First-principles data

Within DFT-r2SCAN, ZnCs2Cl4 (space group I4/mmm) is found to have an average electron effective mass of 0.55 m_e. Be3CdSTe3 (space group R3m) was studied in DFT-HSE06 (remark: doubtful), where its average electron effective mass equals 0.28 m_e. TaTlSrBaO6 (space group F-43m) was studied in DFT-HSE06, where its average electron effective mass equals 0.36 m_e. InNaRb2I3Cl (space group Pm) was studied in DFT-PBEsol, where its average electron effective mass equals 0.52 m_e. Within DFT-PBEsol, Zn6SSe2Te3 (space group Pm) is found to have an average electron effective mass of 0.10 m_e. Within DFT-PBEsol, ordered Sc0.25Ga0.25Al0.5N (space group Cmmm) is found to have an average electron effective mass of 0.52 m_e. Within MVS, MgGeTe2 (space group P63mc) is found to have an average electron effective mass of 0.32 m_e. AuCs2F (space group Cmcm) was studied in DFT-r2SCAN, where its average electron effective mass equals 0.66 m_e. Within WC, AlKTe2 (space group C2) is found to have an average electron effective mass of 0.75 m_e. Within DFT-r2SCAN, ordered Mg0.2Zn0.8S (space group I-4) is found to have an average electron effective mass of 0.21 m_e. Within DFT-PBEsol, GaAl4As4Sb (space group Imm2) is found to have an average electron effective mass of 0.12 m_e. ScPb2TaO6 (space group Amm2) was studied in DFT-PBEsol (remark: doubtful), where its average electron effective mass equals 0.87 m_e.